Computed values

| Crystal | Space group | Method | Remark | Result |
|---|---|---|---|---|
| Cd3SSe2 | No. 156 | r2SCAN meta-GGA | - | a-axis lattice constant 4.278 Å; lattice parameter c 20.98 Å; crystallographic density D_x 5.264 g/cm^3; avg. NN distance r_NN 2.606 Å |
| CoIr5Si3 | I-4m2 | r2SCAN meta-GGA | doubtful: the run may have ended in a false, metastable or unconverged electronic or spin state | lowest q = 0 optical phonon frequency ν_opt (minus sign if imaginary) -418.6 cm^-1 |
| NiIr2Si2 | P-3m1 | DFT (PBEsol) | without LO-TO splitting | maximum zone-center phonon frequency (no LO-TO splitting) 383 cm^-1 |
| BiHgBaCs | No. 216 | PET-MAD-S 1.6 (machine-learned potential) | without LO-TO splitting | maximum zone-center phonon frequency (no LO-TO splitting) 79 cm^-1 |
| Ta2Bi4O11 | No. 2 | r2SCAN meta-GGA | - | calculated band gap 3.2 eV |
| BiAgCa2Te4 | No. 10 | r2SCAN meta-GGA | - | ΔE_f -1.0 eV per atom |
| Ti2YLaO6 | No. 123 | r2SCAN meta-GGA | - | average volume per atom 12 A^3/atom |
| SiSe (silicon monoselenide) | No. 36 | BEEF-vdW | - | ΔE_f -0.3 eV per atom |